crystal  symmetry  case  theory  remark  highest-frequency Γ mode without LO–TO splitting [cm^-1]
cubic Ba₂O₆SeZn  Fm3̄m, #225  (001) biaxial strain, ε_∥ = +2.4%, ε_⊥ = 0  PET-MAD-S 1.6+D3(BJ) (machine-learned potential)  without LO-TO splitting  587
Ga3AlBN5  R3m  -  PET-MAD-S 1.6 (machine-learned potential)  without LO-TO splitting  1128